Relaxed structures from a DFT study of interstitial C near the interface of SiO2 on 4H-SiC(11-20)

They can include metastable forms and reference structures, such as a clean host or a free molecule. Learned potentials proposed many of the starting structures, and made any amorphous part.

A periodic cell (C161H8O114Si212, charge +2), relaxed in HSE06:
495
Lattice="10.6618 10.0772 0 -10.6618 10.0772 0 0.455 0.5969 26.1351" pbc="T T T"
C -2.555 12.179 0.534
C 4.561 7.077 0.632
C -4.245 9.515 0.623
Si -7.855 10.231 0.629
Si 2.798 10.238 0.625
C -7.835 12.155 0.594
C 2.829 12.166 0.586
C 8.088 12.203 0.553
Si 4.563 5.181 0.725
C -6.107 7.087 0.668
Si -4.311 7.617 0.678
C 6.384 9.578 0.692
Si -2.542 10.27 0.733
Si 4.574 15.283 0.749
Si 1.025 2.638 0.788
C 0.938 4.531 0.794
C -4.323 4.612 0.845
Si -0.739 5.347 0.804
C -0.612 7.215 0.752
Si 6.284 7.708 0.767
C -9.58 9.516 0.759
C 1.08 9.512 0.757
Si 8.104 10.323 0.792
Si 1.024 12.714 0.778
Si -4.329 12.788 0.778
Si 6.317 12.828 0.796
C 0.938 14.613 0.799
C -4.323 14.689 0.82
Si -0.727 15.434 0.822
C -0.596 17.304 0.791
Si 1.17 7.668 0.902
Si 1.197 17.748 0.915
Si 0.132 0.178 2.244
Si -1.642 2.738 2.163
C 3.691 4.554 2.243
C -3.385 7.111 2.235
C 7.28 7.116 2.206
Si -1.61 7.768 2.249
C -6.986 9.62 2.2
C 3.671 9.621 2.202
C -1.642 9.655 2.24
Si -5.209 10.222 2.17
Si 0.129 10.246 2.234
Si 5.434 10.245 2.246
Si -6.963 12.742 2.193
Si -1.637 12.799 2.152
Si 3.693 12.752 2.198
C 0.119 2.058 2.274
C -1.632 4.623 2.286
Si -3.407 5.231 2.332
Si 1.913 5.159 2.301
Si -6.931 7.718 2.263
Si 3.714 7.722 2.264
C 9.016 9.666 2.268
C -5.196 12.117 2.261
C 0.122 12.132 2.266
C 5.458 12.122 2.278
C 3.689 14.633 2.258
C -1.636 14.698 2.279
Si 1.919 15.241 2.309
Si -3.407 15.301 2.324
Si -1.596 17.862 2.273
C 1.991 7.03 2.375
C 1.997 17.111 2.39
C -4.302 9.618 3.728
C -7.865 12.138 3.742
C 2.793 12.137 3.745
C -2.526 12.164 3.723
C 8.133 12.169 3.735
Si 1.016 2.681 3.807
C -4.309 4.576 3.828
C 1.023 4.561 3.826
Si -0.745 5.214 3.821
Si 4.58 5.199 3.789
C -6.041 7.101 3.782
C -0.738 7.114 3.79
C 4.618 7.101 3.772
Si -4.275 7.733 3.777
Si 1.041 7.72 3.834
Si 6.376 7.74 3.79
C -9.63 9.61 3.772
C 1.029 9.608 3.769
C 6.36 9.618 3.763
Si -7.856 10.246 3.756
Si 2.794 10.247 3.762
Si -2.531 10.269 3.769
Si 8.131 10.28 3.797
Si -4.306 12.757 3.79
Si 1.013 12.757 3.804
Si 6.353 12.768 3.804
C 1.018 14.639 3.827
C -4.31 14.652 3.812
Si -0.746 15.288 3.823
Si 4.583 15.28 3.798
C -0.742 17.191 3.802
Si 1.044 17.798 3.839
Si 0.138 0.169 5.321
C 0.131 2.058 5.332
Si -1.64 2.696 5.307
C -1.637 4.581 5.339
C 3.693 4.573 5.317
Si -3.412 5.21 5.349
Si 1.918 5.202 5.348
C -3.399 7.105 5.314
C 7.262 7.101 5.308
Si -6.955 7.724 5.314
Si -1.631 7.733 5.325
Si 3.701 7.725 5.316
C -6.969 9.613 5.292
C -1.645 9.623 5.303
C 3.691 9.613 5.296
C 9.019 9.624 5.317
Si -5.194 10.243 5.289
Si 0.134 10.243 5.316
Si 5.463 10.247 5.315
C -5.195 12.137 5.314
C 0.13 12.133 5.328
C 5.464 12.137 5.325
Si -6.973 12.759 5.297
Si -1.641 12.766 5.299
Si 3.686 12.761 5.301
C 3.691 14.65 5.323
C -1.641 14.654 5.335
Si -3.414 15.281 5.343
Si 1.918 15.279 5.349
Si -1.63 17.812 5.335
C 1.929 7.097 5.35
C 1.929 17.175 5.353
C -6.068 7.098 6.84
C 4.592 7.098 6.838
Si -4.296 7.726 6.847
Si 6.363 7.726 6.849
C -4.306 9.614 6.829
C 6.356 9.613 6.843
Si -7.858 10.243 6.838
Si -2.531 10.247 6.844
Si 2.799 10.243 6.842
C -7.863 12.137 6.832
C -2.533 12.14 6.836
C 2.797 12.136 6.834
C 8.129 12.142 6.844
Si 1.023 2.684 6.87
C -4.303 4.575 6.871
C 1.029 4.572 6.874
Si -0.744 5.208 6.87
Si 4.584 5.203 6.857
C -0.739 7.104 6.855
Si 1.034 7.725 6.874
C -9.635 9.614 6.852
C 1.024 9.613 6.85
Si 8.131 10.25 6.856
Si -4.309 12.76 6.857
Si 1.021 12.76 6.867
Si 6.353 12.764 6.865
C -4.305 14.65 6.864
C 1.026 14.648 6.873
Si -0.746 15.283 6.868
Si 4.585 15.281 6.859
C -0.741 17.18 6.858
Si 1.036 17.803 6.874
C 0.13 2.062 8.407
Si -1.643 2.688 8.391
C -1.634 4.575 8.395
C 3.695 4.57 8.387
Si -3.408 5.206 8.4
Si 1.921 5.203 8.407
C -3.403 7.1 8.377
C 1.927 7.099 8.398
C 7.257 7.099 8.375
Si -6.959 7.721 8.373
Si -1.63 7.726 8.389
Si 3.7 7.721 8.375
C -6.971 9.609 8.371
C -1.643 9.614 8.378
C 3.689 9.609 8.375
C 9.02 9.615 8.384
Si -5.197 10.242 8.375
Si 0.132 10.245 8.391
Si 5.463 10.243 8.385
C -5.2 12.136 8.389
C 0.129 12.138 8.403
C 5.462 12.137 8.396
Si -6.976 12.759 8.374
Si -1.645 12.762 8.385
Si 3.685 12.759 8.376
C 3.695 14.647 8.388
C -1.637 14.65 8.389
Si -3.41 15.281 8.396
Si 1.922 15.28 8.404
C 1.928 17.176 8.395
Si -1.631 17.803 8.391
Si 0.133 20.324 8.393
C -4.295 4.571 9.933
C 1.034 4.571 9.943
Si -0.739 5.204 9.926
Si 4.589 5.198 9.923
C -6.061 7.092 9.89
C -0.732 7.098 9.918
C 4.597 7.092 9.892
Si -4.288 7.722 9.91
Si 1.037 7.724 9.93
Si 6.37 7.723 9.908
C -9.643 9.617 9.928
C -4.31 9.612 9.91
C 1.018 9.616 9.927
C 6.351 9.612 9.917
Si -7.866 10.238 9.909
Si -2.534 10.241 9.915
Si 2.794 10.238 9.914
Si 8.127 10.243 9.919
C -7.871 12.13 9.898
C -2.539 12.136 9.919
C 2.791 12.129 9.899
C 8.124 12.138 9.926
Si -4.314 12.758 9.933
Si 1.017 12.76 9.947
Si 6.349 12.76 9.939
C -4.298 14.647 9.928
C 1.033 14.647 9.937
Si -0.74 15.28 9.918
Si 4.592 15.276 9.922
C -0.732 17.175 9.916
Si 1.038 17.802 9.924
Si 1.018 2.685 9.952
C -3.371 7.097 11.434
C 7.287 7.097 11.43
Si -6.948 7.707 11.414
Si 3.707 7.707 11.418
C -6.977 9.596 11.44
C -1.648 9.615 11.447
C 3.682 9.597 11.448
C 9.013 9.615 11.449
Si -5.213 10.246 11.444
Si -6.989 12.751 11.428
Si 3.673 12.751 11.428
C -1.624 14.649 11.446
C 1.939 17.173 11.442
C 0.115 2.074 11.513
Si -1.654 2.685 11.465
C -1.621 4.572 11.457
C 3.7 4.555 11.455
Si -3.397 5.201 11.461
Si 1.934 5.203 11.476
C 1.934 7.097 11.456
Si -1.604 7.728 11.456
Si 5.445 10.246 11.45
Si 0.124 10.252 11.468
C -5.214 12.137 11.472
C 5.45 12.137 11.478
C 0.114 12.151 11.504
Si -1.655 12.761 11.456
C 3.702 14.632 11.451
Si -3.4 15.277 11.456
Si 1.937 15.28 11.466
Si -1.606 17.806 11.45
Si 0.125 20.331 11.47
C -5.994 7.026 12.877
C 4.654 7.028 12.883
Si -4.265 7.734 12.941
Si 6.386 7.733 12.933
C -7.923 12.104 12.905
C 2.737 12.105 12.904
C -4.275 4.562 13.013
C 1.086 4.612 13.049
Si -0.706 5.221 12.971
Si 4.602 5.151 12.995
C -0.703 7.103 13.001
Si 1.075 7.737 13.004
C -4.348 9.624 12.974
C 1.002 9.613 13.001
C 6.309 9.623 12.98
Si -7.887 10.227 12.969
Si -2.57 10.219 12.978
Si 2.768 10.226 12.98
Si 8.088 10.219 12.978
C -2.573 12.117 12.986
C 8.091 12.115 12.997
Si -4.327 12.756 13.026
Si 6.336 12.756 13.033
C -4.28 14.639 13.007
C 1.086 14.691 13.035
Si 4.608 15.228 12.989
Si -0.705 15.3 12.955
C -0.699 17.183 12.99
Si 1.081 17.813 12.982
C 1.007 19.689 13.002
Si 1.022 2.715 13.064
Si 1.02 12.793 13.052
Si -1.679 2.716 14.448
Si -6.784 7.678 14.365
Si 3.852 7.676 14.372
Si -7.086 12.665 14.424
Si 3.573 12.665 14.423
Si -1.679 12.802 14.43
C -1.62 4.595 14.483
Si -3.368 5.297 14.487
C 7.266 7.149 14.475
C -3.392 7.157 14.493
C 2.074 7.2 14.525
Si -1.632 7.691 14.525
C -6.932 9.52 14.453
C -1.669 9.549 14.461
C 3.718 9.518 14.475
C 8.991 9.546 14.457
Si 0.038 10.214 14.5
C -1.62 14.682 14.462
Si -3.372 15.367 14.478
C 2.094 17.276 14.484
Si -1.636 17.769 14.507
Si 0.039 20.28 14.501
C 0.068 2.021 14.601
C 3.729 4.492 14.581
Si 1.995 5.319 14.593
Si -5.207 10.22 14.558
Si 5.447 10.214 14.566
C -5.299 12.116 14.554
C 0.066 12.113 14.582
C 5.36 12.113 14.56
C 3.73 14.57 14.568
Si 2 15.398 14.572
H -2.162 9.93 15.362
H 8.494 9.923 15.358
H -7.777 12.157 15.625
H 2.881 12.162 15.625
O 4.747 7.249 15.707
O -5.9 7.27 15.713
O -7.612 9.491 15.748
O -4.223 5.01 15.848
O 0.967 5.042 15.823
O 6.199 9.445 15.82
O -4.46 9.468 15.817
O 3.064 9.475 15.783
O -5.176 12.765 15.85
O -4.226 15.085 15.842
O 0.969 15.148 15.803
O -0.966 16.997 15.841
Si -0.639 5.293 15.917
O -0.962 6.901 15.852
Si 6.278 7.798 15.918
Si 1.789 8.41 15.944
O 0.565 9.463 15.851
O 5.479 12.772 15.852
Si -0.639 15.389 15.888
Si 1.803 18.477 15.88
O 0.556 19.509 15.857
O 0.348 2.395 15.999
Si -4.365 7.825 15.956
O -2.196 12.421 15.957
O 8.469 12.394 15.977
O 0.345 12.518 15.966
Si -5.664 14.349 15.972
Si 4.996 14.361 15.957
Si -0.96 2.776 16.947
Si -0.961 12.893 16.922
O -1.031 4.389 17.229
O -1.043 14.512 17.202
O 1.673 7.631 17.346
O 1.748 17.633 17.252
O 4.381 4.586 17.422
O 6.891 7.439 17.39
O -3.739 7.511 17.427
O 4.372 14.704 17.397
O -0.954 12.168 18.331
O -0.973 2.004 18.357
Si 7.135 8.079 18.841
O 8.643 8.78 18.802
Si 1.911 17.811 18.818
Si 1.731 7.816 18.939
Si -3.466 8.127 18.907
Si 4.591 14.319 18.933
O -2.008 8.834 18.974
Si -6.114 14.336 18.98
O -7.207 8.024 19.112
O 3.312 8.051 19.228
O 5.879 9.033 19.161
O -4.721 9.124 19.184
O 3.899 12.915 19.219
O 0.75 18.955 19.205
O -6.589 12.84 19.276
O 6.161 14.236 19.275
O 0.656 8.952 19.365
O -4.568 14.458 19.418
O 3.772 10.465 19.609
Si -0.744 19.287 19.635
O -6.973 10.393 19.66
O 1.545 16.542 19.749
O 1.382 6.495 19.818
O 3.677 5.259 19.875
Si -6.179 9.031 19.851
Si 4.409 9.037 19.851
Si 9.324 12.101 19.926
Si -1.337 12.212 19.89
O 3.89 15.395 19.898
Si -0.807 9.224 20.005
O -3.48 7.061 20.118
O 7.297 7.099 20.105
O -2.884 12.58 20.118
Si 3.27 11.836 20.204
O 1.673 12.02 20.241
O 7.784 12.421 20.21
O 1.756 2.006 20.264
Si -7.316 11.814 20.253
O 9.687 10.565 20.415
O -1.003 10.755 20.446
Si 6.898 13.713 20.613
O -0.486 13.297 20.735
Si -3.779 13.789 20.661
Si 2.577 15.746 20.748
O -0.491 3.06 20.795
Si 2.421 5.702 20.774
C -0.468 17.985 21.147
Si 1.019 2.959 21.34
O -2.917 4.835 21.258
Si 1.003 13.053 21.288
O 1.793 14.466 21.308
O -2.918 14.978 21.339
O 1.671 4.426 21.408
O -0.901 8.442 21.405
O -6.049 8.619 21.402
O 4.578 8.681 21.418
Si -3.519 16.446 21.534
Si -3.459 6.325 21.556
O 5.816 13.319 21.719
O -6.898 11.878 21.804
O 3.676 11.946 21.762
O -4.795 13.32 21.799
O 0.03 17.285 21.846
O 3.006 6.612 21.99
O 3.06 16.665 21.994
O 5.644 6.41 22.115
O -4.959 6.355 22.181
Si -6.215 7.351 22.389
Si 4.37 7.391 22.364
O -2.553 17.169 22.624
O -2.491 6.956 22.683
Si -5.629 12.287 22.694
Si 4.928 12.38 22.651
O 1.063 2.286 22.818
Si -1.654 8.329 22.819
O 1.038 12.428 22.787
O -4.747 10.994 23.018
O 5.757 11.082 23.082
O -2.694 9.514 23.158
O 7.556 9.448 23.531
O -6.269 7.882 23.908
O 4.393 7.879 23.902
Si 8.267 8.081 23.859
Si -3.459 10.693 23.947
O -2.545 12.039 23.939
O -0.639 3.702 24.049
O -0.524 8.266 23.982
O 8.02 12.076 23.985
O -6.124 12.986 24.05
O 4.497 13.117 23.998
Si 6.975 10.852 24.088
O -0.623 13.837 24.073
O -0.811 18.326 24.144
Si 0.861 3.119 24.19
Si 0.869 13.227 24.177
O 2.218 4.02 24.366
O 2.197 14.154 24.374
O -3.042 14.568 24.443
O -3.065 4.55 24.467
Si -2.03 3.288 24.784
Si -1.99 13.299 24.767
Si 3.635 3.661 25.137
Si 3.618 13.8 25.145
O 7.501 7.364 25.218
Si -6.697 8.345 25.387
Si 3.931 8.347 25.369
Si -0.361 8.966 25.42
O -4.178 10.465 25.407
O 4.325 5.091 25.538
Si -2.883 5.784 25.536
O -3.201 7.403 25.485
O -6.794 9.983 25.489
O 3.847 9.976 25.479
O -1.517 10.096 25.543
Si -2.866 15.749 25.528
Si -0.365 19.086 25.517
O 0.958 20.04 25.54
O 0.963 9.945 25.552
O 9.121 10.116 25.621
O 6.35 10.682 25.582
O 0.778 12.529 25.638
O 4.3 15.214 25.567
O 0.762 2.452 25.662
O -1.274 5.619 25.7
O 2.467 7.726 25.718
H -4.645 12.976 25.739
O -1.27 15.748 25.702
O 2.47 17.827 25.716
H 5.983 13.059 25.756
H 1.913 5.524 26.056
H 1.914 15.617 26.066

A periodic cell (C161H8O114Si212, charge +1, net moment 1 μB), relaxed in HSE06:
495
Lattice="10.6618 10.0772 0 -10.6618 10.0772 0 0.455 0.5969 26.1351" pbc="T T T"
C -2.558 12.197 0.543
C -4.245 9.523 0.621
C 6.408 9.523 0.643
Si -7.859 10.231 0.639
Si 2.798 10.232 0.637
C -7.837 12.154 0.6
C 2.825 12.157 0.597
C 8.1 12.195 0.55
Si 4.568 5.187 0.742
C -6.111 7.081 0.669
C 4.551 7.076 0.668
Si -4.317 7.624 0.678
Si 6.34 7.62 0.679
Si -2.544 10.289 0.731
Si 4.571 15.271 0.744
Si 1.024 2.636 0.789
C 0.934 4.531 0.796
C -4.327 4.6 0.841
Si -0.74 5.353 0.807
C -0.613 7.222 0.752
C -9.578 9.513 0.779
C 1.078 9.515 0.762
Si 8.107 10.297 0.757
Si 1.022 12.713 0.782
Si -4.332 12.802 0.79
Si 6.326 12.81 0.793
C 0.935 14.61 0.801
C -4.329 14.674 0.849
Si -0.737 15.426 0.831
C -0.598 17.294 0.814
Si 1.173 7.671 0.905
Si 1.191 17.746 0.928
Si 0.129 0.172 2.249
Si -1.641 2.732 2.16
C -3.39 7.109 2.233
C 7.273 7.106 2.232
Si -1.614 7.772 2.246
C -6.986 9.616 2.206
C 3.671 9.616 2.206
C -1.647 9.659 2.24
Si -5.212 10.224 2.172
Si 0.126 10.247 2.236
Si 5.442 10.226 2.186
Si -6.965 12.743 2.2
Si 3.696 12.745 2.199
Si -1.642 12.803 2.157
C 0.118 2.055 2.276
C -1.635 4.621 2.286
C 3.683 4.55 2.255
Si -3.411 5.227 2.328
Si 1.911 5.161 2.304
Si -6.935 7.713 2.265
Si 3.718 7.713 2.262
C 9.015 9.659 2.253
C -5.202 12.112 2.27
C 0.119 12.131 2.271
C 5.459 12.113 2.272
C 3.686 14.628 2.257
C -1.636 14.693 2.296
Si 1.916 15.236 2.31
Si -3.411 15.3 2.337
Si -1.615 17.848 2.283
C 1.985 7.031 2.383
C 1.996 17.105 2.399
C -4.304 9.615 3.731
C 6.356 9.615 3.737
C -7.869 12.135 3.748
C 2.792 12.135 3.747
C -2.53 12.163 3.73
C 8.132 12.165 3.733
Si 1.013 2.68 3.807
C -4.312 4.571 3.826
C 1.017 4.56 3.829
Si -0.75 5.214 3.82
Si 4.577 5.198 3.794
C -6.043 7.098 3.784
C -0.744 7.114 3.791
C 4.613 7.098 3.782
Si -4.278 7.732 3.776
Si 1.037 7.719 3.833
Si 6.378 7.731 3.778
C -9.633 9.607 3.779
C 1.027 9.608 3.771
Si -7.86 10.243 3.759
Si 2.798 10.243 3.758
Si -2.535 10.271 3.769
Si 8.125 10.274 3.78
Si -4.311 12.757 3.795
Si 1.012 12.755 3.804
Si 6.35 12.76 3.796
C -4.314 14.647 3.829
C 1.017 14.636 3.832
Si -0.749 15.287 3.83
Si 4.58 15.276 3.795
C -0.742 17.189 3.812
Si 1.04 17.795 3.844
Si 0.133 0.167 5.32
C 0.127 2.057 5.333
Si -1.645 2.693 5.302
C -1.642 4.579 5.339
C 3.687 4.571 5.324
Si -3.417 5.207 5.345
Si 1.915 5.202 5.347
C -3.404 7.103 5.315
C 7.256 7.102 5.316
Si -6.958 7.722 5.316
Si -1.635 7.733 5.323
Si 3.7 7.723 5.314
C -6.972 9.611 5.296
C -1.648 9.623 5.304
C 3.688 9.611 5.296
C 9.014 9.624 5.311
Si -5.197 10.242 5.29
Si 0.132 10.243 5.314
Si 5.462 10.243 5.294
C -5.2 12.134 5.321
C 0.127 12.133 5.331
C 5.462 12.135 5.322
Si -6.977 12.759 5.299
Si -1.646 12.767 5.301
Si 3.684 12.759 5.298
C 3.689 14.649 5.324
C -1.644 14.654 5.344
Si -3.418 15.283 5.348
Si 1.916 15.278 5.35
Si -1.637 17.81 5.336
C 1.925 7.097 5.353
C 1.928 17.173 5.359
C -6.072 7.098 6.843
C 4.588 7.098 6.842
Si -4.299 7.726 6.846
Si 6.36 7.726 6.846
C -4.309 9.614 6.832
C 6.352 9.614 6.834
Si -7.863 10.243 6.839
Si -2.535 10.248 6.843
Si 2.797 10.243 6.839
Si 8.126 10.25 6.847
C -7.868 12.137 6.835
C -2.537 12.141 6.839
C 2.794 12.137 6.834
C 8.125 12.143 6.841
Si 1.018 2.685 6.867
C -4.307 4.574 6.87
C 1.024 4.573 6.875
Si -0.749 5.209 6.866
Si 4.58 5.204 6.858
C -0.744 7.104 6.855
Si 1.031 7.726 6.872
C -9.64 9.614 6.855
C 1.021 9.614 6.851
Si -4.313 12.761 6.858
Si 1.017 12.761 6.866
Si 6.349 12.763 6.859
C 1.024 14.649 6.876
C -4.309 14.65 6.871
Si -0.749 15.285 6.87
Si 4.582 15.281 6.858
C -0.744 17.181 6.863
Si 1.032 17.803 6.876
C 0.125 2.063 8.406
Si -1.648 2.689 8.386
C -1.639 4.576 8.393
C 3.69 4.571 8.389
Si -3.413 5.207 8.397
Si 1.917 5.205 8.405
C -3.407 7.101 8.378
C 1.923 7.101 8.398
C 7.253 7.101 8.377
Si -6.963 7.722 8.374
Si -1.634 7.728 8.386
Si 3.696 7.723 8.373
C -6.976 9.611 8.373
C -1.647 9.616 8.378
C 3.685 9.611 8.374
C 9.015 9.617 8.381
Si -5.201 10.243 8.374
Si 0.128 10.247 8.389
Si 5.459 10.245 8.376
C -5.204 12.137 8.392
C 0.125 12.14 8.405
C 5.458 12.138 8.393
Si -6.981 12.76 8.374
Si -1.649 12.765 8.384
Si 3.681 12.76 8.374
C 3.691 14.649 8.39
C -1.64 14.652 8.394
Si -3.414 15.283 8.397
Si 1.918 15.282 8.405
C 1.924 17.177 8.399
Si -1.635 17.805 8.39
Si 0.129 20.325 8.391
Si 1.014 2.687 9.948
C -4.3 4.574 9.932
C 1.03 4.574 9.941
Si -0.743 5.207 9.92
Si 4.585 5.202 9.922
C -6.065 7.095 9.893
C -0.736 7.102 9.916
C 4.594 7.095 9.893
Si -4.293 7.725 9.909
Si 1.033 7.728 9.927
Si 6.367 7.726 9.907
C -9.648 9.619 9.928
C -4.314 9.615 9.912
C 1.013 9.62 9.927
C 6.346 9.615 9.912
Si -7.87 10.24 9.91
Si -2.539 10.245 9.912
Si 2.79 10.241 9.911
Si 8.122 10.246 9.914
C -7.876 12.132 9.899
C -2.544 12.14 9.919
C 2.786 12.133 9.899
C 8.119 12.14 9.921
Si -4.318 12.762 9.933
Si 1.013 12.764 9.947
Si 6.344 12.763 9.934
C -4.302 14.65 9.931
C 1.03 14.651 9.94
Si -0.743 15.284 9.919
Si 4.587 15.279 9.922
C -0.735 17.179 9.918
Si 1.035 17.805 9.925
C -3.376 7.102 11.434
C 7.284 7.102 11.43
Si -6.953 7.71 11.417
Si 3.704 7.711 11.416
C -6.982 9.6 11.443
C -1.654 9.62 11.445
C 3.678 9.601 11.446
C 9.008 9.62 11.447
Si -5.218 10.249 11.445
Si 5.441 10.251 11.443
Si -6.994 12.755 11.426
Si 3.667 12.755 11.427
C -1.628 14.654 11.448
C 1.934 17.177 11.447
C 0.11 2.078 11.507
Si -1.659 2.689 11.456
C -1.627 4.576 11.45
C 3.696 4.559 11.454
Si -3.402 5.206 11.459
Si 1.931 5.208 11.471
C 1.931 7.102 11.453
Si -1.609 7.734 11.45
Si 0.119 10.257 11.466
C -5.219 12.141 11.473
C 5.443 12.142 11.473
C 0.109 12.155 11.506
Si -1.66 12.766 11.454
C 3.698 14.637 11.454
Si -3.404 15.282 11.456
Si 1.932 15.284 11.469
Si -1.609 17.811 11.45
Si 0.121 20.334 11.467
C -6.002 7.031 12.883
C 4.651 7.033 12.882
Si -4.272 7.739 12.941
Si 6.383 7.739 12.931
C -7.928 12.109 12.903
C 2.732 12.11 12.903
C -4.28 4.568 13.011
C 1.081 4.618 13.042
Si -0.71 5.23 12.96
Si 4.598 5.156 12.992
C -0.706 7.111 12.992
Si 1.073 7.743 13
C -4.354 9.629 12.976
C 0.997 9.619 13
C 6.305 9.628 12.973
Si -7.893 10.23 12.972
Si -2.576 10.226 12.975
Si 2.762 10.231 12.976
Si 8.084 10.225 12.974
C -2.579 12.123 12.984
C 8.084 12.122 12.988
Si -4.333 12.762 13.025
Si 6.33 12.762 13.026
C -4.284 14.645 13.007
C 1.081 14.695 13.038
Si 4.601 15.233 12.992
Si -0.71 15.306 12.957
C -0.703 17.188 12.991
Si 1.078 17.818 12.989
C 1.002 19.694 13
Si 1.018 2.721 13.053
Si 1.015 12.798 13.054
Si -1.683 2.729 14.43
Si -6.791 7.682 14.373
Si 3.852 7.684 14.37
Si -7.092 12.671 14.422
Si 3.568 12.671 14.421
Si -1.686 12.808 14.428
C -1.623 4.61 14.47
Si -3.375 5.302 14.486
C -3.397 7.162 14.491
C 2.074 7.207 14.517
C 7.263 7.159 14.475
Si -1.639 7.704 14.512
C -6.94 9.524 14.462
C 3.712 9.525 14.47
C -1.674 9.558 14.456
C 8.987 9.555 14.455
Si 0.035 10.217 14.501
Si 10.698 10.211 14.499
C -1.626 14.688 14.463
Si -3.377 15.376 14.478
C 2.087 17.28 14.495
Si -1.64 17.776 14.508
C 0.063 2.034 14.584
C 3.725 4.498 14.575
Si 1.994 5.327 14.583
Si -5.214 10.224 14.561
Si 5.44 10.224 14.554
C -5.305 12.121 14.553
C 0.059 12.116 14.586
C 5.355 12.119 14.55
C 3.726 14.574 14.574
Si 1.995 15.402 14.577
H -2.168 9.934 15.358
H 8.491 9.933 15.355
H -7.782 12.164 15.623
H 2.879 12.164 15.623
O -5.9 7.274 15.718
O 4.749 7.265 15.705
O -4.231 5.012 15.848
O 0.964 5.063 15.813
O -0.96 6.928 15.838
O -7.612 9.485 15.761
O -4.462 9.472 15.818
O 3.06 9.479 15.779
O 6.195 9.467 15.808
O -5.183 12.773 15.848
O 5.481 12.769 15.845
O -4.232 15.094 15.842
O 0.961 15.146 15.806
O -0.97 17.001 15.839
Si -0.64 5.324 15.896
Si 6.279 7.822 15.917
Si 1.787 8.409 15.943
O 0.563 9.462 15.85
Si -0.645 15.393 15.892
Si 1.794 18.476 15.902
O 0.556 19.519 15.851
O 0.345 2.435 15.971
Si -4.365 7.829 15.958
O -2.211 12.425 15.95
O 8.465 12.42 15.961
O 0.33 12.517 15.974
Si -5.671 14.358 15.968
Si 4.992 14.355 15.966
Si -0.961 2.827 16.915
Si -0.982 12.894 16.924
O -1.048 4.437 17.206
O -1.055 14.512 17.202
O 1.677 7.616 17.337
O 1.727 17.636 17.276
O 4.365 4.598 17.411
O -3.725 7.51 17.422
O 6.905 7.491 17.383
O 4.359 14.668 17.406
O -0.952 2.094 18.329
O -0.999 12.162 18.328
Si 1.794 17.895 18.849
Si 1.748 7.785 18.935
Si -3.477 8.134 18.906
Si 7.1 8.095 18.86
O 8.595 8.783 18.948
O -2.028 8.867 18.972
Si -6.114 14.342 18.967
Si 4.534 14.365 18.969
O 0.66 19.075 19.096
O 3.323 8.047 19.208
O -7.315 8.078 19.166
O -4.768 9.084 19.158
O 5.856 9.08 19.151
O -6.76 12.922 19.291
O 4.05 12.881 19.294
O -4.549 14.31 19.338
O 0.647 8.893 19.358
O 6.084 14.469 19.389
O -6.915 10.457 19.614
O 3.69 10.442 19.658
Si -0.774 19.383 19.715
O 1.442 6.46 19.825
Si -6.221 9.049 19.847
O 3.655 15.394 19.825
O 1.383 16.677 19.839
Si -1.357 2.176 19.881
O 3.809 5.349 19.885
Si 4.397 9.04 19.863
Si -1.342 12.182 19.899
O 7.134 7.019 20.046
Si -0.806 9.203 20
O -3.457 7.096 20.136
O 7.763 12.597 20.111
O 1.729 12.152 20.248
O -2.895 12.483 20.177
O 1.69 1.919 20.302
Si -7.369 11.819 20.262
Si 3.307 11.851 20.258
O -0.928 10.74 20.438
O 9.609 10.73 20.37
Si -3.794 13.724 20.641
Si 6.862 13.822 20.648
O -0.512 13.292 20.721
O -0.48 3.187 20.76
Si 2.513 5.696 20.776
Si 2.434 15.829 20.77
Si 1.013 2.97 21.328
O -2.921 4.895 21.336
Si 0.972 13.111 21.304
O -2.939 14.927 21.292
O 1.799 4.374 21.357
O -0.923 8.425 21.401
O 4.607 8.649 21.414
O -6.078 8.664 21.405
O 1.659 14.569 21.386
Si -3.49 16.412 21.5
Si -3.48 6.385 21.585
C -0.393 18.752 21.581
O -6.932 11.862 21.811
O 3.72 11.899 21.814
O -4.852 13.318 21.765
O 5.829 13.328 21.759
O 0.734 18.732 21.881
O 3.068 6.584 22.018
O 3.029 16.703 21.994
O -5.001 6.39 22.154
O 5.733 6.428 22.214
Si -6.252 7.388 22.383
Si 4.427 7.382 22.4
O -2.391 17.132 22.463
O -2.553 7.036 22.73
Si -5.657 12.286 22.689
Si 4.995 12.325 22.683
O 1.018 2.319 22.815
Si -1.663 8.377 22.828
O 1.016 12.439 22.782
O -4.751 11.012 23.015
O 5.889 11.038 23.023
Si -1.742 18.453 23.032
O -2.654 9.605 23.145
O 7.925 9.584 23.198
O -6.282 7.898 23.91
O 4.4 7.903 23.92
O -0.526 8.291 23.98
Si -3.457 10.752 23.95
Si 7.15 10.796 23.989
O -2.581 12.119 23.96
O 8.091 12.106 23.97
O -6.133 12.987 24.048
O 4.537 13.019 24.048
O -0.619 3.77 24.077
O -0.619 13.867 24.081
O -0.625 18.259 24.15
Si 0.863 3.145 24.196
Si 0.863 13.235 24.179
O 2.227 4.029 24.368
O 2.227 14.12 24.364
O -3.065 4.559 24.469
O -3.052 14.657 24.463
Si -2.008 3.315 24.793
Si -2.01 13.388 24.782
Si 3.641 3.667 25.147
Si 3.637 13.759 25.148
Si -6.706 8.349 25.394
Si 3.955 8.35 25.398
Si -0.36 8.982 25.424
O -4.175 10.475 25.404
O 6.466 10.495 25.435
Si -2.893 5.791 25.539
O -3.211 7.409 25.488
O 7.442 7.407 25.462
O -6.797 9.985 25.497
O 3.87 9.985 25.5
O -1.513 10.115 25.544
Si -0.375 19.054 25.538
O 4.325 5.09 25.554
O 0.965 9.956 25.555
O 9.133 10.108 25.571
O 0.772 12.537 25.64
O 4.317 15.181 25.56
Si -2.891 15.86 25.56
O 0.947 20.025 25.577
O 0.767 2.451 25.656
O -1.285 5.636 25.71
O 2.471 7.743 25.72
O -1.283 15.739 25.727
O 2.467 17.824 25.729
H -4.644 12.977 25.75
H 6.014 12.977 25.757
H 1.914 5.527 26.061
H 1.909 15.611 26.065
